When the (110) facet of ZrIrPdAl intermetallic (F-43m, no. 216) (4.5 Å thick film) is calculated with PET-OMat-S (machine-learned potential), the surface energy is 1.31 J/m2.